Calculated properties

Rb₂CN₂ (C2/m) by DFT (PBEsol) → energy of formation -0.5 eV per atom
Ta₂VCN₂ (Cm) by SG4 → energy of formation -0.9 eV per atom
HfSnO₄ (I4̄m2) by DFT (PBEsol) → energy of formation -2.6 eV per atom
TiNbSiC (P63mc) by DFT (LDA) → energy of formation -0.8 eV per atom
TaSi2CGe2 (Imm2) by BEEF-vdW → energy of formation 0.3 eV per atom
TiPt2Ni (I4/mmm) by DFT (r2SCAN) → energy of formation -0.8 eV per atom
SrTeO₄ (R3̄m) by DFT (r2SCAN) → energy of formation -1.6 eV per atom
Sc4Bi2AsTe (Cmmm) by PET-MAD-S 1.6 (machine-learned potential) → energy of formation -1.2 eV per atom
Mg₂Zn₃S₄Se (R3m) by DFT (PBEsol) → energy of formation -1.0 eV per atom
2H-ScCuO₂ by MS0 → energy of formation -2.6 eV per atom
Au₂CdSiSe₂Te₂ (C2) by PBEsol+D3 (remark: doubtful: it includes the strain energy of another functional's geometry) → energy of formation -0.1 eV per atom
Ba2HgO2Br2 (C2/m) by r2SCAN+D3(BJ) (remark: doubtful: it includes the strain energy of another functional's geometry) → energy of formation -2.3 eV per atom
TaVSiC₃ (P3m1) by DFT (r2SCAN) → energy of formation -0.1 eV per atom
VIrPd (P6₃/mmc) by DFT (LDA) (remark: doubtful: it includes the strain energy of another functional's geometry) → energy of formation -0.2 eV per atom
ordered Rb₀.₇₅K₀.₂₅H (Cmmm) by hybrid DFT (HSE06) → energy of formation -0.2 eV per atom
Nb₃TiCN₂ (Imm2) by PET-MAD-S 1.6 (machine-learned potential) → energy of formation -1.1 eV per atom
In4Al2NSb2As3 (Pm) by mBEEF (remark: doubtful: it includes the strain energy of another functional's geometry) → energy of formation -0.2 eV per atom
Sb2Se2BrCl (Cm) by PBEsol+D3(BJ) (remark: doubtful: it includes the strain energy of another functional's geometry) → energy of formation -0.5 eV per atom
Sr₃AsBr₃ (Pm3̄m) by r2SCAN+SOC → energy of formation -2.2 eV per atom
Ti₅Ru (Cmmm) by DFT (r2SCAN) → energy of formation -0.3 eV per atom
MgPbSe₂ (P3̄m1) by DFT (r2SCAN) → energy of formation -1.0 eV per atom
Sn₃HgPb₂S₆ (P3̄1m) by DFT (PBEsol) → energy of formation -0.4 eV per atom
L12 AlCu₃ by DFT (r2SCAN) → energy of formation -0.2 eV per atom [experiment: AlCu3 (phase not stated): formation enthalpy -16.8 kcal/mol, or -0.182 eV/atom (298 K)]
ZrSn2S2Se4 (C2/m) by optB86b-vdW (remark: doubtful: it includes the strain energy of another functional's geometry) → energy of formation -0.7 eV per atom